DFT (r2SCAN) predicts that YCo2AlC (Cmcm) has an electric field gradient V_zz at Al of 2.13 ×10²¹ V/m², an asymmetry parameter η of the Al EFG tensor of 0.17, a size of the Al NMR quadrupolar coupling C_Q of 7.57 MHz, a highest nuclear quadrupole resonance frequency of aluminum of 2.26 MHz, an electric field gradient V_zz at C of -2.84 ×10²¹ V/m² and an asymmetry parameter η of the C EFG tensor of 0.27.
r2SCAN+rVV10 predicts that triclinic C30H24Cl2CuN4O2 (P-1) has an electric field gradient V_zz at Cu of -9.59 ×10²¹ V/m², an asymmetry parameter η of the Cu EFG tensor of 0.05, a size of the Cu NMR quadrupolar coupling C_Q of 51.0 MHz, a highest nuclear quadrupole resonance frequency of copper of 25.5 MHz, an electric field gradient V_zz at O of -13.9 ×10²¹ V/m² and an asymmetry parameter η of the O EFG tensor of 0.11.
DFT (r2SCAN) gives tetragonal Y5AlGe2 (I4/mcm) an electric field gradient V_zz at Al of -0.24 ×10²¹ V/m², an asymmetry parameter η of the Al EFG tensor of 0.00, a size of the Al NMR quadrupolar coupling C_Q of 0.864 MHz, a highest nuclear quadrupole resonance frequency of aluminum of 0.259 MHz, an electric field gradient V_zz at Ge of 4.65 ×10²¹ V/m² and an asymmetry parameter η of the Ge EFG tensor of 0.75.
r2SCAN+rVV10 predicts that rhombohedral TlPaBr6 (R-3) has an electric field gradient V_zz at Tl of 1.75 ×10²¹ V/m², an asymmetry parameter η of the Tl EFG tensor of 0.00, an electric field gradient V_zz at Pa of 0.82 ×10²¹ V/m², an asymmetry parameter η of the Pa EFG tensor of 0.00, an electric field gradient V_zz at Br of 9.51 ×10²¹ V/m² and an asymmetry parameter η of the Br EFG tensor of 0.45.
r2SCAN+rVV10 predicts that triclinic C24H28Ni2 (P-1) has an electric field gradient V_zz at Ni of 8.57 ×10²¹ V/m², an asymmetry parameter η of the Ni EFG tensor of 0.66, a size of the Ni NMR quadrupolar coupling C_Q of 33.6 MHz and a highest nuclear quadrupole resonance frequency of nickel of 18.0 MHz.
r2SCAN+rVV10 predicts that monoclinic Ba4SiBr4 (C2/m) has an electric field gradient V_zz at Si of -1.00 ×10²¹ V/m² and an asymmetry parameter η of the Si EFG tensor of 0.70.
DFT (r2SCAN) predicts that orthorhombic Mg4AgIn2 (Cmmm) has an electric field gradient V_zz at Ag of -3.67 ×10²¹ V/m², an asymmetry parameter η of the Ag EFG tensor of 0.85, an electric field gradient V_zz at In of -9.71 ×10²¹ V/m², an asymmetry parameter η of the In EFG tensor of 0.37, a size of the In NMR quadrupolar coupling C_Q of 181 MHz and a highest nuclear quadrupole resonance frequency of indium of 29.9 MHz.
r2SCAN+U predicts that trigonal KTi3Si2O(PO4)6 (P-31c) has an electric field gradient V_zz at K of -2.13 ×10²¹ V/m², an asymmetry parameter η of the K EFG tensor of 0.00, a size of the K NMR quadrupolar coupling C_Q of 3.10 MHz, a highest nuclear quadrupole resonance frequency of potassium of 1.55 MHz, an electric field gradient V_zz at Si of 0.05 ×10²¹ V/m² and an asymmetry parameter η of the Si EFG tensor of 0.00.
DFT (r2SCAN) predicts that Ba3Mo2O6N2 (R-3m) has an electric field gradient V_zz at Mo of -2.58 ×10²¹ V/m², an asymmetry parameter η of the Mo EFG tensor of 0.00, a size of the Mo NMR quadrupolar coupling C_Q of 1.37 MHz, a highest nuclear quadrupole resonance frequency of molybdenum of 0.412 MHz, an electric field gradient V_zz at O of -4.21 ×10²¹ V/m² and an asymmetry parameter η of the O EFG tensor of 0.00.
DFT (r2SCAN) predicts that tetragonal BaZn2AlSn (I4mm) has an electric field gradient V_zz at Sn of 2.60 ×10²¹ V/m² and an asymmetry parameter η of the Sn EFG tensor of 0.00.
DFT (r2SCAN) gives rhombohedral Rb3In(OH)6 (R-3c) an electric field gradient V_zz at H of 4.62 ×10²¹ V/m², an asymmetry parameter η of the H EFG tensor of 0.02, a size of the H NMR quadrupolar coupling C_Q of 0.319 MHz and a highest nuclear quadrupole resonance frequency of hydrogen of 0.241 MHz.
DFT (r2SCAN) gives orthorhombic LaCu3 (Pmmn) an electric field gradient V_zz at La of -6.13 ×10²¹ V/m², an asymmetry parameter η of the La EFG tensor of 0.03, a size of the La NMR quadrupolar coupling C_Q of 30.6 MHz and a highest nuclear quadrupole resonance frequency of lanthanum of 6.55 MHz.
DFT (r2SCAN) gives tetragonal La5Rh2Bi (I4/mcm) an electric field gradient V_zz at Rh of -0.45 ×10²¹ V/m², an asymmetry parameter η of the Rh EFG tensor of 0.35, an electric field gradient V_zz at Bi of -1.94 ×10²¹ V/m², an asymmetry parameter η of the Bi EFG tensor of 0.00, a size of the Bi NMR quadrupolar coupling C_Q of 19.8 MHz and a highest nuclear quadrupole resonance frequency of bismuth of 3.30 MHz.
DFT (r2SCAN) predicts that Ba2Pd4ZnAs3 (P-4m2) has an electric field gradient V_zz at Ba of 2.18 ×10²¹ V/m², an asymmetry parameter η of the Ba EFG tensor of 0.27, a size of the Ba NMR quadrupolar coupling C_Q of 12.4 MHz, a highest nuclear quadrupole resonance frequency of barium of 6.28 MHz, an electric field gradient V_zz at Zn of 3.87 ×10²¹ V/m² and an asymmetry parameter η of the Zn EFG tensor of 0.00.
DFT (r2SCAN) gives orthorhombic CaSi6N8 (Imm2) an electric field gradient V_zz at Ca of 4.37 ×10²¹ V/m², an asymmetry parameter η of the Ca EFG tensor of 0.08, a size of the Ca NMR quadrupolar coupling C_Q of 4.32 MHz and a highest nuclear quadrupole resonance frequency of calcium of 0.924 MHz.
DFT (r2SCAN) predicts that CaRhGe2 (Cmcm) has an electric field gradient V_zz at Ge of 9.40 ×10²¹ V/m², an asymmetry parameter η of the Ge EFG tensor of 0.52, a size of the Ge NMR quadrupolar coupling C_Q of 44.6 MHz and a highest nuclear quadrupole resonance frequency of germanium of 7.26 MHz.